Simulation summary

Task: estimate the ωB97M-V//ωB97X-D3(BJ) result for gaseous CF3CF2CHF (remark: not checked against measurements).
Answer: adiabatic electron affinity 1.75 eV

Q: What does r2SCAN+rVV10 give for a full inhibitor layer of butanal (bound by butanal → C4H7O* + ½ H2) on clean Pt(111) surface (grafting density 5.4 molecules/nm², 1.67 nm² simulation cell)?
A: The diameter of the widest opening once the most weakly held molecule is removed is 3.1 Å, the fraction of the surface covered by the molecules' van der Waals spheres is 0.99, the diameter of the widest opening is 0.4 Å and the mean height of the molecules' top atoms above the surface is 6.3 Å.

Q: What does r2SCAN meta-GGA give for the Σ61 (650)[001] symmetric tilt grain boundary in fcc Ir (remark: not checked against measurements; the work of separation may be too high; may not be converged)?
A: The work of separation is 5.06 J/m².

Q: What does HSE06 (partly with r2SCAN force constants) + T-matrix and Boltzmann transport give for an O substitutional on C in 3C-silicon carbide (defect charge +1, spin moment 1 μB, phonon-electron scattering not included) (remark: the same calculation in r2SCAN missed its lab check on dopants that give free carriers; the defect's scattering is probably a little low; leaves out scattering by the defect's spin or reorientation)?
A: The threshold defect concentration (lowering the lattice thermal conductivity at 300 K by 10%) is 3.9e+18 cm⁻³ and the threshold defect concentration (lowering the lattice thermal conductivity at 300 K by 50%) is 1.1e+20 cm⁻³.

Task: estimate the r2SCAN+rVV10 result for initially clean InP(110) after adsorption of 5.4 Cl atoms per nm² (in-plane supercell area: 1.47 nm2) (remark: a rebuilt layer, which a real surface needn't reach; from a provisional projection).
Answer: mean ICOHP of the intact back bonds to P before the modification (lifted surface In bonded to 2 Cl of the added atoms) -5.07 eV and mean ICOHP of the intact back bonds to P after the modification (lifted surface In bonded to 2 Cl of the added atoms) -3.58 eV

Q: What does PBE0-D3(BJ)/SMD//B3LYP-D4 give for the aqueous GeH₃-H + OH⁻ reaction (Ge-H bond broken) (3 additional explicit H₂O, etchant at 1 mol L⁻¹, associative reaction path) (remark: this method missed its lab check; the change with temperature is unreliable; rough, as its top isn't a saddle; ωB97M-V's barriers for Ge and SiGe are far above those from measured etch rates)?
A: The log10 of the Eyring rate per bond in s⁻¹ (80 °C, 1 mol/L of etchant) is -5.9.

Q: What does r2SCAN+rVV10 give for antipolar o-HfO₂ (Pbca) with 3.12% of cation sites occupied by Sc and 3.12% by Ta (zero stress, one Hf₃₀ScTaO₆₄ special quasirandom structure (SQS))?
A: The effective coordination number of O is 3.4 and the mean bond length of O is 2.128 Å.

Task: estimate the DFT-LDA result for Zn and Mo co-doped wurtzite AlN (6.25% and 2.08% of cation sites, respectively) (σ = 0, monodomain, single SQS configuration, Al₄₄Zn₃MoN₄₈) (remark: the same calculation in r2SCAN+rVV10 missed its lab check).
Answer: piezoelectric constant d33 7.0 pm/V, piezoelectric constant d31 -2.8 pm/V, piezoelectric constant d15 -3.2 pm/V and piezoelectric constant d33,f of a clamped film (along c) 5.13 pm/V

Q: What does DD-PBE0 on HSE06 geometries give for a complex of an Al substitutional on Si and H in an interstitial position in sinoite (disilicon dinitride oxide) (charge -1, spin 1/2, about C1 symmetry, nucleus: Si with 1 O at 1.64 Å and 3 N at 1.68 to 1.74 Å, 3.1 Å from the atom with the most spin) (remark: this charge is never the stable one; the isotropic part lacks core polarization)?
A: The isotropic ²⁹Si hyperfine coupling a is 1.38 MHz and the axial ²⁹Si hyperfine coupling b (A∥ = a + 2b) is -0.54 MHz.

Q: What does rev-vdW-DF2 give for Al(EtCp) adsorbed on Al/Co-terminated CoAl(110)?
A: The zero-point energy change on adsorption is 0.04 eV, the net Bader charge on the adsorbate is 0.78 e, the work function change on adsorption (one adsorbate per 0.91 nm²) is -0.88 eV and the highest harmonic wavenumber of the adsorbate is 3152 cm-1.

Task: estimate the HSE06 hybrid DFT result for a regular Si-Si bond with added F near the interface of SiO2 on Si(001) (0.2 Å from interface 2 on the amorphous SiO₂ side) (remark: one site in one model; not checked against measurements).
Answer: binding energy (positive if bound) relative to interstitial F 7.0 Å into the Si (Fermi level at the VBM of Si) 0.91 eV and binding energy (positive if bound) relative to interstitial F 7.0 Å into the Si (Fermi level at mid-gap of Si) 0.91 eV

Task: estimate the ωB97X-D3(BJ) result for gaseous InCl(NH2)2 (name: diamidochloroindium).
Answer: In-Cl distance 2.325 Å, In-N distance (center to ligand) 2.001 Å, Cl-In-N angle 115 degrees and N-In-N angle 129 degrees

Q: What does scalar-relativistic LDA give for a neutral N atom interacting with a neutral Au atom in vacuum (lowest electronic state found, head-on collision, vs. center-of-mass energy) (remark: not checked against measurements)?
A: The distance of closest approach (at 1 eV) is 1.425 Å, the distance of closest approach (at 3 eV) is 1.371 Å, the distance of closest approach (at 10 eV) is 1.253 Å, the distance of closest approach (at 30 eV) is 1.090 Å, the distance of closest approach (at 100 eV) is 0.874 Å and the distance of closest approach (at 300 eV) is 0.676 Å.

Q: What does harmonic transition-state theory on r2SCAN+rVV10//rev-vdW-DF2 give for the reaction W(CH3C(CH2)(CH3)N)* → W* + CH3C(CH2)(CH3)N* on W(110) (remark: the same calculation in rev-vdW-DF2 missed its lab check on barriers; the saddle is mainly another motion than the bond's breaking)?
A: The log10 of the forward rate constant in s⁻¹ (200 °C) is 11.1, the log10 of the forward rate constant in s⁻¹ (300 °C) is 11.4, the log10 of the forward rate constant in s⁻¹ (400 °C) is 11.6 and the log10 of the backward rate constant in s⁻¹ (300 °C, per site at unit coverages) is 8.5.

Task: estimate the r2SCAN + Landauer transport result for Al at the Σ = 9 (114)[11̄0] symmetric tilt grain boundary in fcc Cu (substituted for Cu, areal solute concentration 0.92 atoms/nm²) (remark: this method missed its lab check on pure metals' clean boundaries; a lower structure may exist; may not be converged).
Answer: specific resistance added to the clean boundary's 0.013 fΩ m², specific resistance 0.130 fΩ m², mean electron reflection probability 12.9 % and Landauer conductance per area 0.9866 ×10¹⁵ S/m²

Q: What does RPBE give for interstitial B at the coincidence interface of C54 TiSi2(001) with Ta-terminated WC-type TaN(0001) (a single solute atom per 1.38 nm², 7:19 in-plane cell ratio, misoriented by 4.2°, TaN strained -1.2%/-1.8%, shortest axis taken as a and longest as c) (remark: the same calculation in r2SCAN missed its lab check; an idealized interface, with no sites tried inside the TaN; the conductor would break within itself first)?
A: The Rice-Wang change in the work of separation per solute atom (negative if embrittling) (solute on the TaN fracture surface) is 0.57 eV.

Task: estimate the B2GP-PLYP-D3(BJ)//ωB97X-D3(BJ) result for the gas-phase ion-pair formation e⁻ + Ti(tBu)Cl3 → TiCl3⁻ + tBu⁺ + e⁻ (remark: not checked against measurements).
Answer: thermochemical threshold energy at 0 K 6.90 eV

Task: estimate the rev-vdW-DF2//r2SCAN+rVV10 result for the reaction O-H* + AsH3 → O-AsH2* + H2 on dried a-SiO₂ with strained, exposed Si sites and 1.4 free OH/nm² (1.45 nm² periodic slab model) (remark: r2SCAN+rVV10 missed its lab check on barriers; one patch of a glass that a learned potential made; the slab has a lower form).
Answer: activation barrier (from the adsorbed state) 2.31 eV and transition-state energy (relative to the separated reactants) 1.95 eV

Task: estimate the ωB97M-V/SMD//B3LYP-D4 with 12 explicit outer waters and a learned potential's vibrations result for the aqueous conversion of [Ge(C6H4O2)(OH)2(H2O)] (trigonal bipyramidal, singlet, ligand bound by 2 phenolic O) to [Ge(C6H5O2)(OH)3] (tetrahedral, singlet, ligand bound by 1 phenolic O, protonated at phenolic O) (balanced by liquid water; ligand, in any protonation state: catecholate) (remark: not checked against measurements; unsure by about 10 kJ/mol).
Answer: standard Gibbs energy change at 25 °C 17.0 kJ/mol

Q: What does B2GP-PLYP-D3(BJ)//ωB97X-D3(BJ) give for gaseous MoCpMe2 (name: (cyclopentadienyl)dimethylmolybdenum) (remark: not checked against measurements; a ground state's spin is unsure)?
A: The vertical ionization energy is 6.85 eV, the adiabatic ionization energy is 6.13 eV, the vertical electron affinity is 0.75 eV, the adiabatic electron affinity is 0.85 eV and the anion vertical detachment energy is 0.89 eV.

Task: estimate the r2SCAN with half a core hole result for an O atom (of a hydroxyl; neighbours In at 2.18 Å (which has 5 O), In at 2.20 Å (6 O); H at 0.970 Å; 0.97 Å from the defect) at interstitial H (charge +1; as a hydroxyl; nearest metals In at 2.6 Å, In at 2.6 Å, Ga at 2.8 Å, Zn at 3.4 Å and In at 3.5 Å) in low-density amorphous InGaZnO₄ (4.75 g/cm³) (1 eV broadening applied, energy calibrant: measured ZnO peak) (remark: such values missed their lab check; a learned potential made the glass).
Answer: onset of the O K-edge absorption (where the cross-section reaches 0.25 Mb) 533.37 eV, centroid of the O K-edge absorption (over 528 to 548 eV) 539.67 eV, peak energy of the O K-edge absorption (1st of 3 peaks) 536.2 eV, peak energy of the O K-edge absorption (2nd of 3 peaks) 539.9 eV and peak energy of the O K-edge absorption (3rd of 3 peaks) 545.2 eV

Task: estimate the DD-r2SCAN + one-dimensional multiphonon theory with HSE06 coupling result for a N substitutional on O in beta-gallium(III) oxide (O sublattice position coordinated by 3 Ga atoms, mean separation 1.87 Å, total spin magnetization 1 μB (charge state +2), 0 μB (charge state +1), metastable state of the +2 defect) (remark: the host also self-traps holes; from an extrapolated curve; the repulsion is overstated; such values missed their lab check badly, and real capture can be far faster).
Answer: direct multiphonon capture cross-section at 300 K (hole capture at charge +1) 7.9e-20 cm²

Task: estimate the optB88-vdW//rev-vdW-DF2 result for Cl transfer from adsorbed SiCl₂N(CH₃)₂ to the Si/Ti-terminated C54-TiSi₂(131) surface (unit cell with a < b < c) to give SiClN(CH₃)₂* and Cl* (remark: the same calculation in rev-vdW-DF2 missed its lab check; a reactant or product has no intact minimum).
Answer: activation barrier from the adsorbed reactant 0.01 eV

Q: What does HSE06 hybrid DFT give for a Tc substitutional on Hf in m-hafnia (total magnetic moment 2 μB for q = +1 and 3 μB for q = 0) (remark: from an extrapolated curve; such barriers missed their lab check, and real ones can be far lower)?
A: The classical capture barrier from the configuration-coordinate curves (electron capture at charge +1) is 1.19 eV.